| compound | symmetry | case | method | result | experiment |
|---|---|---|---|---|---|
| MoSi2-type Hf2Cu | - | biaxially strained by -1.6% in the (001) plane | DFT (r2SCAN) | lattice constant a 3.110 Å; length of lattice vector c 11.34 Å; crystallographic density Dx 12.74 g/cc; mean nearest-neighbour distance 2.822 Å; shortest center-to-vertex distance in the Cu coordination polyhedron 2.822 Å; longest Cu bond length in the first coordination shell 3.110 Å | unstrained Hf2Cu (MoSi2 type, I4/mmm): a = 3.17, c = 11.133 Å |
| 4H-zinc sulphide | - | - | DFT (PBEsol) | lattice constant a 3.788 Å; length of lattice vector c 12.40 Å; crystallographic density Dx 4.199 g/cc; mean nearest-neighbour distance 2.321 Å | a = 3.82, c = 12.48 Å (4H); ZnS (α, P63mc): density = 4.087 g/cm³ |
| 1T-titanium disulfide | - | - | r2SCAN+rVV10 | lattice constant a 3.412 Å; length of lattice vector c 5.726 Å; crystallographic density Dx 3.221 g/cc; mean nearest-neighbour distance 2.420 Å; shortest center-to-vertex distance in the S coordination polyhedron 2.420 Å; longest S bond length in the first coordination shell 2.420 Å | a = 3.405 Å (CdI2 type), density = 3.22 g/cm³ (approximate) |
| monoclinic WMo3 | P2/m | ε_[100] = +3%, uniaxial | DFT (PBEsol) | lattice constant a 2.794 Å; unit-cell parameter b 4.395 Å; length of lattice vector c 5.154 Å; crystallographic density Dx 12.58 g/cc; mean nearest-neighbour distance 2.699 Å; shortest center-to-vertex distance in the Mo coordination polyhedron 2.698 Å | - |
| orthorhombic Ba4MgZnAs4 | I222 | biaxially strained by -0.75% in the (001) plane | DFT (PBE) | lattice constant a 6.627 Å; unit-cell parameter b 7.014 Å; length of lattice vector c 13.66 Å; crystallographic density Dx 4.910 g/cc; mean nearest-neighbour distance 2.919 Å; shortest center-to-vertex distance in the As coordination polyhedron 2.636 Å | - |
| rhombohedral Ga4PAs3 | R3m | - | DFT (PBEsol) | lattice constant a 3.963 Å; length of lattice vector c 38.82 Å; crystallographic density Dx 5.043 g/cc; mean nearest-neighbour distance 2.412 Å | - |
| rhombohedral Co3NiSi4 | R3 | P = 8 GPa | DFT (PBE) | lattice constant a 6.205 Å; length of lattice vector c 7.637 Å; crystallographic density Dx 6.804 g/cc; mean nearest-neighbour distance 2.303 Å; shortest center-to-vertex distance in the Ni coordination polyhedron 2.328 Å; longest Ni bond length in the first coordination shell 2.705 Å | - |
| tetragonal Mn4SeTe3 | P4mm | biaxially strained by -0.5% in the (001) plane | rev-vdW-DF2 | lattice constant a 4.043 Å; length of lattice vector c 12.11 Å; crystallographic density Dx 5.717 g/cc; mean nearest-neighbour distance 2.584 Å; shortest center-to-vertex distance in the Te coordination polyhedron 2.650 Å; longest Te bond length in the first coordination shell 2.653 Å | - |
| orthorhombic ZrNb2TaSi8 | C222 | - | DFT (r2SCAN) | lattice constant a 4.862 Å; unit-cell parameter b 8.720 Å; length of lattice vector c 8.500 Å; crystallographic density Dx 6.290 g/cc; mean nearest-neighbour distance 2.569 Å; shortest center-to-vertex distance in the Zr coordination polyhedron 2.635 Å | - |
| monoclinic Hf2TaNbC4 | C2/m | biaxially strained by +3% in the (001) plane | DFT (r2SCAN) | lattice constant a 11.01 Å; unit-cell parameter b 3.307 Å; length of lattice vector c 5.492 Å; crystallographic density Dx 11.46 g/cc; mean nearest-neighbour distance 2.251 Å; shortest center-to-vertex distance in the Ta coordination polyhedron 2.233 Å | - |
| Si3H | P-3m1 | - | rev-vdW-DF2 | lattice constant a 3.853 Å; length of lattice vector c 11.26 Å; crystallographic density Dx 1.956 g/cc; mean nearest-neighbour distance 1.931 Å; shortest center-to-vertex distance in the Si coordination polyhedron 1.504 Å; longest Si bond length in the first coordination shell 2.374 Å | - |
| tetragonal Ba3ZnP2O | P4/mmm | - | DFT (PBE) | lattice constant a 4.602 Å; length of lattice vector c 10.51 Å; crystallographic density Dx 4.142 g/cc; mean nearest-neighbour distance 2.511 Å | - |
| tetragonal Ge2ZrTiO6 | P4/mmm | P = 4 GPa | DFT (PBE) | lattice constant a 3.995 Å; length of lattice vector c 7.906 Å; crystallographic density Dx 5.006 g/cc; mean nearest-neighbour distance 2.101 Å; shortest center-to-vertex distance in the Ge coordination polyhedron 2.698 Å; longest Ge bond length in the first coordination shell 2.927 Å | - |
| monoclinic Ba3VP3 | P21/c | - | DFT (PBE) | lattice constant a 8.620 Å; unit-cell parameter b 12.33 Å; length of lattice vector c 8.522 Å; conventional unit-cell parameter β 113.9 ° | - |
| Mn2V2CP2 | P-62m | - | DFT (PBE) | lattice constant a 9.447 Å; length of lattice vector c 3.103 Å | - |
| rhombohedral MoSTe | R3m | biaxially strained by +1.2% in the (0001) plane | PBE+D3(BJ) | lattice constant a 3.364 Å; length of lattice vector c 18.80 Å; crystallographic density Dx 6.910 g/cc; mean nearest-neighbour distance 2.524 Å; shortest center-to-vertex distance in the S coordination polyhedron 2.426 Å; longest S bond length in the first coordination shell 2.426 Å | - |
| orthorhombic Nb3WO8 | Cmmm | biaxially strained by -2% in the (010) plane | DFT (r2SCAN) | lattice constant a 6.847 Å; unit-cell parameter b 7.067 Å; length of lattice vector c 5.584 Å; crystallographic density Dx 7.259 g/cc; mean nearest-neighbour distance 1.979 Å; shortest center-to-vertex distance in the Nb coordination polyhedron 1.961 Å | - |
| rhombohedral Si5CGe4 | R3m | biaxially strained by +3% in the (0001) plane | DFT (PBEsol) | lattice constant a 3.878 Å; length of lattice vector c 45.86 Å; crystallographic density Dx 3.695 g/cc; mean nearest-neighbour distance 2.277 Å; shortest center-to-vertex distance in the Ge coordination polyhedron 2.381 Å; longest Ge bond length in the first coordination shell 2.397 Å | - |
| LiFePO4 | I-4 | spins alternating (001) planes | DFT (PBEsol) | lattice constant a 4.308 Å; length of lattice vector c 8.996 Å; crystallographic density Dx 3.138 g/cc; mean nearest-neighbour distance 1.675 Å | LiFePO4 (triphylite, Pnma): density = 3.6 g/cm³ |
| Zr2CoNiIn | Cmmm | - | DFT (PBEsol) | lattice constant a 10.07 Å; unit-cell parameter b 10.16 Å; length of lattice vector c 3.239 Å; crystallographic density Dx 8.315 g/cc; mean nearest-neighbour distance 2.626 Å; shortest center-to-vertex distance in the Zr coordination polyhedron 2.583 Å | - |
| NbMoO5 | Amm2 | -1% uniaxial strain along [001] | DFT (PBEsol) | lattice constant a 3.799 Å; unit-cell parameter b 3.847 Å; length of lattice vector c 12.74 Å; crystallographic density Dx 4.794 g/cc; mean nearest-neighbour distance 1.899 Å; shortest center-to-vertex distance in the Mo coordination polyhedron 1.900 Å | - |
| trigonal TiSSe | P-3m1 | P = 2 GPa | rev-vdW-DF2 | lattice constant a 3.413 Å; length of lattice vector c 11.35 Å; crystallographic density Dx 4.610 g/cc; mean nearest-neighbour distance 2.476 Å; mean bond length between the Ti site and its 6 nearest neighbours 2.476 Å | - |
| orthorhombic GdRhAl | Pnma | - | PBE+U | lattice constant a 6.953 Å; unit-cell parameter b 4.245 Å; length of lattice vector c 8.022 Å | - |
| trigonal ZnSnAs2 (zinc tin arsenide) | P3m1 | - | DFT (PBE) | lattice constant a 4.192 Å; length of lattice vector c 6.902 Å; crystallographic density Dx 5.280 g/cc; mean nearest-neighbour distance 2.545 Å; shortest Sn–X distance (X any atom) 2.611 Å | ZnSnAs2 (I-42d): density = 5.53 g/cm³ (298 K, pycnometry) |